Simulation summary

When the reaction NiCp(NO)* → Ni(Cp)* + NO* on Ni-terminated δ-Ni2Si(100) (axes b < a < c) precovered with 7.6 H per nm² (1.05 nm² cell) is calculated with harmonic transition-state theory on optB88-vdW//rev-vdW-DF2 (remark: the same calculation in rev-vdW-DF2 missed its lab check on clean surfaces' barriers; the layer rearranges into a higher form than its reference, and a lower one may exist; may be too fast, as any rise to the separated fragments isn't counted), the lg(k_fwd/s⁻¹) at 200 °C is 7.1, the lg(k_fwd/s⁻¹) at 300 °C is 8.2, the lg(k_fwd/s⁻¹) at 400 °C is 9.0 and the decadic logarithm of the reactive sticking coefficient at 300 °C in the absence of blocking by the layer is 0.0.